Calculated properties

Calculations on the reaction O-H* + Hf(NMe2)4 → O-Hf(NMe2)3* + HNMe2 (Hf(NMe2)4 = tetrakis(dimethylamido)hafnium) at a full inhibitor layer of (dimethylamino)dimethyl(3,3,3-trifluoropropyl)silane (bound by SiMe2(C2H4CF3)(NMe2) + H* → SiC5H10F3* + C2H7N; 1.7 per nm²), less one molecule per cell, on amorphous HfO₂ surface with an OH density of 6.7 nm⁻² (simulation cell cross-section 1.19 nm²) with optB88-vdW//r²SCAN+rVV10 (remark: not checked against measurements; one patch of a glass that a learned potential made) yield a reaction energy (from the separated reactants to the adsorbed products) of -1.39 eV and a reaction energy (from the separated reactants to the separated products) of -2.01 eV. Calculations on the reaction MoO2Br* + H2 → MoHOBr(OH)* on TiN(111), with a full layer of O in the places of the next N, and H on one O in three, carrying the product of O-H* + MoO2Br2 → O-MoO2Br* + HBr (0.93 nm² cell, gas at 10 Pa) with transition-state theory on optB88-vdW//r²SCAN+rVV10 (remark: not checked against measurements; a higher saddle may lie on the way; other bonds change too; the product can fall back, so it assumes a further step that takes 1 s; the reference surface relaxed to a lower form) yield a log10 of the net rate per site in s⁻¹, ignoring competing reactions (150 °C) of -14.9, a log10 of the net rate per site in s⁻¹, ignoring competing reactions (250 °C) of -14.1, a log10 of the net rate per site in s⁻¹, ignoring competing reactions (350 °C) of -13.6 and a log10 of the net rate per site in s⁻¹, ignoring competing reactions (450 °C) of -13.2. With transition-state theory on rev-vdW-DF2//r²SCAN+rVV10, we obtain for the reaction Mo(CO)6 → Mo(CO)5* + CO on α-cristobalite SiO₂(101) surface with 4.9 OCH₃ groups per nm² (cell footprint 1.63 nm², gas pressure set to 10 Pa) (remark: this method missed its lab check on sticking probabilities; a lower, reacted state exists) a Arrhenius activation energy of the reaction from the adsorbed state (250 °C) of 1.41 eV, a log10 of the rate constant of the reaction from the adsorbed state in s⁻¹ (250 °C) of -0.8, a log10 of the reverse rate constant in s⁻¹ (250 °C) of 9.7 and a log10 of the reaction probability per collision (250 °C) of -15.2.